Computed values

## fluorine-terminated m-ZrO2(-111) with a F surface density of 18.0 nm⁻², reaction Zr* + 4 F* + 3 Hhfac(g) → Zr vacancy + ZrF(hfac)3(g) + 3 HF(g) at a top Zr atom (originally bonded to 6 F; already out on the surface, 6.4 Å from its lattice site), restructured surface, 1.33 nm² supercell
HSE06-D3(BJ)//r²SCAN+rVV10 results
remark: r2SCAN+rVV10 missed its lab check on which materials etch; the surface has many rebuilt forms, and lower ones may exist; the surface is metastable, as it has a lower form
net reaction energy per atom removed: 2.08 eV

## antipolar Pbca phase of HfO2 with La and Ta substituted on 6.25% and 6.25% of the cation sites, respectively, on a (001) polar-phase template at +2% epitaxial strain, in its own energetically favored orientation, one Hf28La2Ta2O64 quasirandom configuration
DFT (PBEsol) results
remark: not checked against measurements
shortest edge length of the pseudo-cubic unit cell: 4.948 Å
intermediate edge length of the pseudocubic cell: 5.158 Å
long-axis lattice parameter of the pseudocubic cell: 5.356 Å

## ZrCl4 adsorbed on chlorinated α-Al2O3(0001), with 5.1 terminal Cl and 5.1 bridging OH per nm², coverage 0.73 per nm², intact
RPBE-D3//r²SCAN+rVV10 results
remark: not checked against measurements
binding energy to the surface (negative if bound): -0.12 eV

## a-InGaZnO4 model prepared by cooling at 3 K/ps, O atom (bonded to 1 Ga and 2 Zn at 1.81 to 2.04 Å), melt-quench model no. 6, without defects
r2SCAN meta-GGA results
remark: such values missed their lab check; a learned potential made the glass
¹⁷O quadrupole coupling C_Q (eQV_zz/h): -5.79 MHz
electric field gradient asymmetry parameter: 0.80

## clean TiN(100), ordered monolayer of the phosphonic acid C6H2F5O3P (R-PO(OH)2 → RPO3H* + ½ H2, R = pentafluorophenyl)
rev-vdW-DF2 results
remark: not checked against measurements; a small difference, which magnifies errors
reaction energy per additional molecule as coverage goes from 2.80 to 3.20 nm⁻² (negative if favourable): -5.8 eV
reaction energy per additional molecule as coverage goes from 3.20 to 3.74 nm⁻² (negative if favourable): -3.3 eV

## GaN(10-10), with one NH2 on each top Ga and one H on each top N, band of the Hf-N stretch of NH bonded to Ga and Hf (mixed with the Ga-N stretch of NH bonded to Ga and Hf; one mode per cell) at the reacting site after the step N-H* + HfCl4 → N-HfCl3* + HCl, 1.0 nm² cell
DFT (PBEsol) results
remark: the product may have lower forms
ω_harm: 769 cm^-1

## B-Nb2O5 (C2/c), Ba on Nb's site
r²SCAN with HSE06 band edges results
remark: the host's gap is unsure; the carriers probably lie mostly on the host's atoms
(-/3-) CTL above the VBM: 2.09 eV
(-/3-) CTL below the CBM: 1.97 eV

## In2O3(111) (bixbyite, clean surface), Zr atom (in Cl3Zr; bonded to 3 Cl, and to 3 O of the surface) of reacted ZrCl4 (split into Cl3Zr (on In and O) and Cl (on In)), surface coverage 0.56 nm⁻²
r²SCAN ΔSCF on r²SCAN+rVV10 geometries results
remark: its lab check passed, but had no case like this; its calibration, in a metal, may not carry over; other products may be lower; less sure for a transition metal in a compound
binding energy E_b of the zirconium 3d5/2 level with respect to the vacuum level of the surface without adsorbates (calibrated to one measured line): 187.42 eV

## the reactant complex of the gas-phase protolysis Co(acac)2 + CH3OH → Co(CH3O)(acac) + Hacac, quartet; Hacac: acetylacetone (enol), acac: acetylacetonate
ωB97M-V//ωB97X-D3(BJ) results
remark: not checked against measurements
H − H(separated reactants) at 298 K: -33.8 kJ/mol

## gaseous SnMe3(NCO), name: (isocyanato)trimethyltin
G0W0@ωB97X-D3(BJ)//ωB97X-D3(BJ) results
ionization energy of occupied level 1, counted from the highest, degenerate levels grouped: 10.2 eV

## monoclinic hafnia, Ag in an interstitial position (Ag(i)), charge 0, spin 1/2, about C1 symmetry, nucleus: O with 4 Hf at 2.11 to 2.32 Å, 2.9 Å from the atom with the most spin
HSE06 hybrid DFT results
remark: this charge is never the stable one
N_p↑ − N_p↓ in the atom's PAW sphere: 0.030 electrons

## β-Si3N4(0001) with 6.0 NH2/nm² and 6.0 NH/nm², band of the twist of CH2 bonded to two C (mixed with the twist of CH2 bonded to C and Si; one mode per cell) at the reacting site after the step N-H* + Si(nPr)(OMe)3 → N-Si(nPr)(OMe)2* + MeOH, cell area 1.5 nm²
r²SCAN+rVV10 results
remark: the product may have lower forms
share of the assigned vibration in the band: 66 %

## 1:2 reaction of gaseous Ni(PF3)4 and SiH2I2 yielding one formula unit of solid NiSi plus SiI4(g), 4 PF3(g) and 2 H2(g)
rev-vdW-DF2 results
remark: this method missed its lab check, putting depositions too far uphill
ΔE_rxn (electronic): 0.70 eV
reaction free energy at 200 °C with each gas at 1 bar: -2.21 eV
reaction free energy at 300 °C with each gas at 1 bar: -2.75 eV
reaction free energy at 400 °C with each gas at 1 bar: -3.29 eV

## low quartz (silicon dioxide), Li-Al pair (Li(i)–Al(Si)), charge -1, spin 1/2, about C1 symmetry, nucleus: O with 2 Si at 1.60 to 1.63 Å, 3.34 Å from the atom with the most spin
r²SCAN on HSE06 geometries results
remark: this charge is never the stable one
e²qQ/h for ¹⁷O: -5.64 MHz
Voronoi atomic spin population ρ: 0.064 electrons

## Ru(0001) with one fcc-bound H atom per top-layer Ru atom, N atom (in a molecule with no bond to the surface; bonded to 2 H and C) of intact adsorbed aniline, surface coverage 0.99 nm⁻²
r²SCAN ΔSCF on r²SCAN+rVV10 geometries results
remark: its lab check passed, but had no case like this
N 1s core-level binding energy (CLBE, Fermi-level reference, aligned to one measured peak): 399.01 eV

## aluminum nitride, vacancy-Y pair (V(N)–Y(Al)), charge 0, spin 1/2, about Cs symmetry, nucleus: N with 4 Al at 1.87 to 1.90 Å, 3.68 Å from the atom with the most spin, mean of 2 alike
HSE06 hybrid DFT results
remark: the sign means little, as η is near 1
quadrupolar coupling constant C_Q for nitrogen-14: -0.12 MHz
asymmetry parameter η: 0.90

## the reaction H2* + Cl* → HCl* + H* on Rh(211) precovered with 5.6 Cl per nm², 1.07 nm² cell
optB88-vdW//rev-vdW-DF2 results
remark: not checked against measurements
energy of reaction with all species adsorbed separately: 0.00 eV

## a Si dangling bond (backed by two O and one Si) with added OH near the interface of SiO2 on Si(111), 1.4 Å into the amorphous SiO2 from interface 1
HISS results
remark: one site in one model; the site was built around H, so may be tight; a lower structure may be missing; not checked against measurements
passivation ΔE referenced to molecular O2 and H2, midgap Fermi level of Si, negative if exothermic: -5.47 eV
energy of passivation by H2O with elimination of 1/2 H2 (E_F midway between the Si VBM and CBM, negative if exothermic): -2.71 eV

## a free-standing (100) film of 6 cation layers cut from polar orthorhombic (Pca21) ZrO2, polar axis c, with 1 × (3 O replaced by 2 N) on each face per 26 Å² cell
one-shot HSE06 on r²SCAN+rVV10 orbitals and geometries results
remark: not checked against measurements; the bare film is only metastable
reaction energy per 3 O replaced by 2 N in the bare film, consuming NH3 and releasing H2O (negative if favorable): 4.878 eV
ionization energy shift with respect to the bare film (referenced to the bulk band edge, average of both faces): 0.22 eV

## palladium (Fm-3m), bound vacancy–iodine pair, I in 12-fold Pd coordination
r²SCAN+rVV10 on rescaled r²SCAN geometries results
remark: not checked against measurements; run without spin, though r2SCAN would give the crystal moments; the small cell strains the interstitial, raising its energy
E_b of interstitial I to the vacancy (no ZPE, E_b > 0 for attraction): 5.17 eV
E_b(I–vacancy) for interstitial I (positive = bound, incl. r²SCAN ZPE): 5.19 eV

## zircon-type hafnium orthosilicate, Y-Ti pair (Y(Hf)–Ti(Hf)), charge 0, spin 1/2, about C1 symmetry, nucleus: O with 1 Si at 1.67 Å, 1 Ti at 2.18 Å and 1 Y at 2.33 Å, with the most spin
HSE06 hybrid DFT results
¹⁷O Fermi contact term: -68.4 MHz
anisotropic ¹⁷O hyperfine coupling constant b (A∥ = a + 2b): -82.7 MHz
e²qQ/h for ¹⁷O: -7.61 MHz
asymmetry parameter η: 0.55
Voronoi atomic spin population ρ: 0.518 electrons
s-projected spin magnetization within the atom's PAW sphere: 0.012 electrons

## interstitial oxygen near the interface between amorphous HfO2 and the underlying amorphous In3GaZn2O8, 4.3 Å from interface 2 in the amorphous In3GaZn2O8 layer, with 2 In and 2 Zn nearest neighbors at charge +2 versus 3 In and 1 Zn at charge -2
HSE06 hybrid DFT results
remark: one site in one model; a metastable level; the glass itself may hold the carrier; the defect moves or rebonds away from this site; this method missed its lab check
defect level (+1/0) above E_V of a-In3GaZn2O8: 1.36 eV
E_C − E_t (+1/0, a-In3GaZn2O8): 0.90 eV
defect level (+1/0) above E_V of a-HfO2: 1.50 eV
E_C − E_t (+1/0, a-HfO2): 4.06 eV

## IM3 in the aqueous-phase reaction of HF2⁻ with the Si-N bond of Si(NH2)2(OH)-NHSiH3 (Si₃N₄ cluster model), 4 further explicit waters, etchant at 1 mol/L, associative path; at this point: adduct
B3LYP-D4/C-PCM results
length of the Si–N bond to the leaving group: 2.098 Å
Si–F bond distance (new bond): 1.704 Å
angle between the newly bound group and the leaving group at the reaction center: 178 degrees

## Be in place of Ga at the 180° domain wall on (21-30) in wurtzite GaN, an IDB* with a kink every 2½ cells, whose step moves those kinks, charge -1, one defect per 87 Å² of wall
LDA on r²SCAN+rVV10 geometries results
remark: not checked against measurements; uncorrected for its images' field, which can attract the wall
easier-direction activation barrier for a domain-wall step across the defect: 1.103 eV
domain-wall step barrier through the defect, harder direction: 1.104 eV
overall energy barrier for the domain wall to pass the defect, easier direction: 1.280 eV
largest overall uphill energy for the domain wall to get past the defect, harder of the two directions: 1.281 eV

## reaction AlH2(N(CH3)3)* → AlH2* + N(CH3)3* on Al/Cu-terminated θ-CuAl2(101)
rev-vdW-DF2 results
remark: this method puts whole depositions too far uphill
energy of reaction with all species adsorbed separately: 0.15 eV

## Rh_Zr in ZrSi2(021) (Si-terminated, site depth 4.3 Å), c < a < b setting
rev-vdW-DF2 results
vertical position of Rh above the clean surface's outermost atoms: -4.56 Å
shift of Rh from its lattice site: 0.57 Å
Rh–Si nearest-neighbour distance: 2.45 Å
net charge on rhodium (Bader partitioning): -0.78 e
largest atomic displacement in the host lattice: 0.23 Å

## Ge(100)-(2×1) with singly Cl-capped dimer atoms and 6.3 O/nm² adsorbed, reaction 1/2 O2(g) → O(surface), 1.28 nm² surface cell
HSE06//r²SCAN+rVV10 results
remark: r2SCAN+rVV10 missed its lab check on metals; a rebuilt layer, which a real surface needn't reach
average reaction energy from zero to this coverage: -2.28 eV
avg. reaction energy, initial coverage 3.1 nm⁻², final coverage as stated: -2.35 eV

## amorphous Ga-Zn-O with Ga:Zn = 1:2, O atom (bonded to 2 Ga and 1 Zn; 3.54 Å from the defect) at an O vacancy (charge +2; the missing O was bonded to 4 Zn; nearest metals Zn at 1.9 Å, Zn at 2.1 Å, Zn at 2.4 Å, Zn at 3.0 Å and Zn at 3.3 Å)
r2SCAN meta-GGA results
remark: not checked against measurements; a learned potential made the glass; without the cell's charged background, about 0.2 eV higher per unit of positive charge; with the core hole its sign may differ
initial-state O 1s core-level shift (CLS) from the mean O binding energy in the defect-free film: -0.02 eV
initial-state O 1s core-level shift (CLS) from the same atom's binding energy in the pristine structure: -0.05 eV

## the reaction TiF2* + H* → TiF* + HF* on Si/Ti-terminated C54-TiSi2(131) (axes a < b < c)
r²SCAN+rVV10//rev-vdW-DF2 results
remark: the same calculation in rev-vdW-DF2 missed its lab check
E_TS − E_IS, with the reactants adsorbed separately as the initial state: 2.71 eV

## titanium trialuminide (I4/mmm), Y diffusing by the vacancy mechanism, substitutional on the Al site, paired with V_Al
r2SCAN meta-GGA results
remark: not checked against measurements; activation energies built on it missed their lab check
in-plane migration barrier, (001) plane: 1.68 eV
upper bound on the migration barrier for three-dimensional diffusion: 2.37 eV
energy of the highest solute–vacancy exchange transition state above the lowest-energy solute–vacancy pair: 1.68 eV

## amorphous In-Ga-Zn oxide (In:Ga:Zn = 3:2:1), O atom (bonded to 2 In and 2 Ga at 1.87 to 2.59 Å), defect-free, quenched sample 6
HSE06 on r²SCAN geometries results
remark: such values missed their lab check; a learned potential made the glass
¹⁷O quadrupole coupling C_Q (eQV_zz/h): 3.51 MHz

## ordered Ga0.25Al0.75P (P-43m), substitutional Hf impurity at the Al site (Hf(Al)), ordered alloy
r²SCAN with HSE06 band edges + a polaron self-interaction correction results
remark: this method missed its lab check on levels
ZPL position for hole capture by a center of charge 0: 1.74 eV
relaxation energy for hole capture in charge state 0: 0.10 eV
photoluminescence linewidth at 300 K for recombination of a valence-band hole with the defect in charge state 0: 0.17 eV